Computed values

AgAu6Sb (space group Fmmm, No. 69)
functional: r²SCAN
density of states at the Fermi level with spin-orbit coupling: 0.28 per eV per atom

Sr4BiP2 (space group I-42d, No. 122)
functional: r2SCAN+rVV10
density of states at the Fermi level with spin-orbit coupling: 0.66 per eV per atom

AcPd3Au2 (space group P6/mmm, No. 191)
functional: r²SCAN
density of states at the Fermi level with spin-orbit coupling: 0.34 per eV per atom

Ca5YPt6 (space group Cmmm, No. 65)
functional: r²SCAN
density of states at the Fermi level with spin-orbit coupling: 0.21 per eV per atom
cohesive energy per atom with spin-orbit coupling (SOC): 4.73 eV per atom